First-principles data

Compound	Space group	System	Method	Remark	Result
hexagonal tungsten(IV) sulfide	P6_3/mmc, no. 194	+3% biaxial strain in (0001), no Poisson relaxation	PBE+D3(BJ)	-	elastic strain energy 28.18 meV per atom; mean in-plane stress σ_∥ (positive = tensile) 8.130 GPa
zincblende boron monophosphide	F-43m, no. 216	-3% (001) biaxial strain	LDA	-	elastic strain energy 27.23 meV per atom; mean in-plane stress σ_∥ (positive = tensile) -13.46 GPa
rhombohedral copper(I) gallium oxide	R3m, no. 160	uniaxial strain ∥ [1-100]: +1%, transverse dimensions constant	MACE-MPA-0 (machine-learned potential)	-	elastic strain energy 0.746 meV per atom; axial stress under uniaxial loading (tensile positive) 1.905 GPa
ScTaO4	Cmc21	+0.8% biaxial strain in the (100) plane	SevenNet-l3i5 (machine-learned potential)	-	elastic strain energy 1.078 meV per atom; mean in-plane stress σ_∥ (positive = tensile) 1.628 GPa
trigonal Cu2InAlO4	P-3m1, no. 164	-0.8% (0001) biaxial strain	PBEsol	-	elastic strain energy 1.291 meV per atom; mean in-plane stress σ_∥ (positive = tensile) -1.911 GPa
tetragonal SrCo2P2	I4/mmm, no. 139	uniaxially strained by -0.8% along [001]	CHGNet 0.3.0 (machine-learned potential)	-	elastic strain energy 0.183 meV per atom; axial stress under uniaxial loading (tensile positive) -0.399 GPa
CdS	P63mc	+0.75% uniaxial strain along [0001]	PBEsol	-	elastic strain energy 0.264 meV per atom; axial stress under uniaxial loading (tensile positive) 0.524 GPa
tetragonal Cu2TlSe2	I4/mmm, no. 139	uniaxially strained by -1.5% along [100]	PET-OMat-S (machine-learned potential)	-	elastic strain energy 0.717 meV per atom; axial stress under uniaxial loading (tensile positive) -0.721 GPa
monoclinic HfTi3O8	C2/m, no. 12	+2.4% (001) biaxial strain	PBEsol	-	elastic strain energy 12.30 meV per atom; mean in-plane stress σ_∥ (positive = tensile) 7.683 GPa
hexagonal LaFe3Si2	P6/mmm, no. 191	-2.4% (0001) biaxial strain	rSCAN	doubtful	elastic strain energy 12.53 meV per atom
monoclinic Ga4N2PAs	Pm, no. 6	+2.4% biaxial strain in (010), no Poisson relaxation	PET-OMat-S (machine-learned potential)	-	elastic strain energy 12.94 meV per atom; mean in-plane stress σ_∥ (positive = tensile) 4.770 GPa
Hf2ZrSe6	-	2D slab, under an in-plane biaxial strain of -3%	SevenNet-l3i5 (machine-learned potential)	-	elastic strain energy 18.05 meV per atom; mean in-plane 2D stress (positive = tensile) -2.489 N/m
Ti2VMoSi8	C222	+2.25% shear strain between [100] and [001]	PET-MAD-S 1.6 (machine-learned potential)	-	elastic strain energy 2.661 meV per atom; shear stress 2.957 GPa
corundum-type dititanium trioxide	R-3c, no. 167	uniaxially strained by +1% along [0001]	MACE-MPA-0 (machine-learned potential)	-	elastic strain energy 0.449 meV per atom; axial stress under uniaxial loading (tensile positive) 1.381 GPa
L12 TiPt3	Pm-3m	-2.4% biaxial strain in the (001) plane	MEAM (force field)	-	elastic strain energy 16.68 meV per atom; mean in-plane stress σ_∥ (positive = tensile) -7.681 GPa
orthorhombic SnSi2Ge3	Imm2, no. 44	uniaxially strained by -1% along [010]	GFN1-xTB (tight binding)	-	elastic strain energy 0.740 meV per atom; axial stress under uniaxial loading (tensile positive) -0.970 GPa